DFT results

compound, symmetry, system, theory, remark, result
monoclinic hafnia, -, "W_Hf-S_O complex, charge -1, spin 3/2, on the O site with 3 Hf at a mean 2.08 Å, about C1 symmetry, nucleus: Hf with 7 O at 1.99 to 2.28 Å, 3.84 Å from the atom with the most spin", PBEsol on HSE06 geometries, -, net spin on the atom (in its Voronoi cell) 0.043 electrons
hexagonal lanthana, -, "point defect Sn_La, charge 0, spin 1/2, about C3v symmetry, nucleus: La with 7 O at 2.35 to 2.71 Å, 3.63 Å from the atom with the most spin, mean of 3 alike", DD-PBE0 on HSE06 geometries, this charge is never the stable one, net spin on the atom (in its Voronoi cell) 0.003 electrons
anatase titanium dioxide, I41/amd, "point defect Mn_Ti, charge +1, spin 2, about Cs symmetry, nucleus: Ti with 6 O at 1.91 to 1.99 Å, 3.0 Å from the atom with the most spin", PBEsol on HSE06 geometries, "a lower, rearranged state exists; a state with opposed spins is lower; the ground state is unsure; not a gapped ground state in this method", net spin on the atom (in its Voronoi cell) 0.015 electrons
germanium, -, "V_Ge-S_Ge complex, at the measured lattice, charge -1, spin 1/2, about Cs symmetry, nucleus: Ge with 3 Ge at 2.48 to 2.53 Å, with the most spin, mean of 2 alike", PBEsol on HSE06 geometries, probably depends on the cell's size; sensitive to the k-mesh, net spin on the atom (in its Voronoi cell) 0.117 electrons
α-quartz silica, -, "Cu_i-Ge_Si complex, charge 0, spin 1/2, about C1 symmetry, nucleus: Cu with 2 O at 1.93 to 1.98 Å and 1 Ge at 2.33 Å, part of the defect and with the most spin", r²SCAN on HSE06 geometries, this charge is never the stable one, net spin on the atom (in its Voronoi cell) 0.314 electrons
silicon, -, "V_Si-Bi_Si complex, charge 0, spin 1/2, about Cs symmetry, nucleus: Bi with 3 Si at 2.71 Å, part of the defect, 3.35 Å from the atom with the most spin", DD-PBE0 on HSE06 geometries, the ground state is unsure; may be spin-contaminated, net spin on the atom (in its Voronoi cell) 0.013 electrons
β-silicon nitride, -, "Ti_Si-C_Si complex, charge -1, spin 1/2, about Cs symmetry, nucleus: Si with 4 N at 1.67 to 1.75 Å, 3.01 Å from the atom with the most spin, mean of 2 alike", HSE06, -, net spin on the atom (in its Voronoi cell) 0.005 electrons; net s spin on the atom (in its PAW sphere) 0.002 electrons; net p spin on the atom (in its PAW sphere) 0.003 electrons
zircon-type hafnium silicate, -, "Ti_Hf-F_O complex, charge 0, spin 1/2, about Cs symmetry, nucleus: F with 1 Si at 1.65 Å and 1 Hf at 2.23 Å, part of the defect, 2.77 Å from the atom with the most spin", PBEsol on HSE06 geometries, -, net spin on the atom (in its Voronoi cell) 0.023 electrons
4H-silicon carbide, -, "Mg_Si-F_C complex, 4H polytype, charge 0, spin 1/2, on the hexagonal site of C and the quasi-cubic site of Si, about C1 symmetry, nucleus: Si with 4 C at 1.88 to 1.89 Å, 2.92 Å from the atom with the most spin", HSE06, this charge is never the stable one, net spin on the atom (in its Voronoi cell) 0.022 electrons; net s spin on the atom (in its PAW sphere) 0.004 electrons; net p spin on the atom (in its PAW sphere) 0.006 electrons; net d spin on the atom (in its PAW sphere) 0.004 electrons
monoclinic ZrO2, P21/c, "Ti on Zr's site next to a vacancy of O, charge +1, spin 1/2, on the O site with 3 Zr at a mean 2.09 Å, about C1 symmetry, nucleus: Zr with 6 O at 2.00 to 2.25 Å, 3.59 Å from the atom with the most spin", HSE06, -, net spin on the atom (in its Voronoi cell) 0.017 electrons; net s spin on the atom (in its PAW sphere) 0.001 electrons; net d spin on the atom (in its PAW sphere) 0.009 electrons
gallium phosphide, -, "point defect Ti_Ga, charge 0, spin 1/2, about D2 symmetry, nucleus: P with 4 Ga at 2.35 to 2.36 Å, 5.97 Å from the atom with the most spin, mean of 4 alike", HSE06, -, net spin on the atom (in its Voronoi cell) 0.001 electrons
zinc-blende SiGe, -, "point defect Hg_Si, an ordered alloy, charge +1, spin 3/2, about Td symmetry, nucleus: Si with 4 Ge at 2.40 Å, 7.87 Å from the atom with the most spin, mean of 12 alike", PBEsol on HSE06 geometries, the ground state is unsure; probably depends on the cell's size; sensitive to the k-mesh, net spin on the atom (in its Voronoi cell) 0.018 electrons